Ca8RhZn2 (C2/m); r2SCAN; zz component of the Rh electric-field-gradient tensor in its principal axis system 3.17 ×10²¹ V/m²; asymmetry parameter η of the Rh EFG tensor 0.92; zz component of the Zn electric-field-gradient tensor in its principal axis system -2.73 ×10²¹ V/m²; asymmetry parameter η of the Zn EFG tensor 0.59; Zn quadrupolar coupling magnitude 8.04 MHz; max. NQR freq. (Zn) 2.28 MHz